DFT results

O6SnSr2Ti [Fm-3m] was studied in rigid-ion Morse (force field) (remark: doubtful: the cell and its end members may not have kept one structure), where its excess enthalpy over a mechanical mixture of Pm-3m SrTiO3 and Pm-3m SrSnO3 equals -2.790 meV/atom.